First-principles data

With DFT-LDA, we obtain for AlFeMnMoV (space group R3m, #160) a N(E) within ~0.2 eV of E_F of 0.584 states/eV per atom.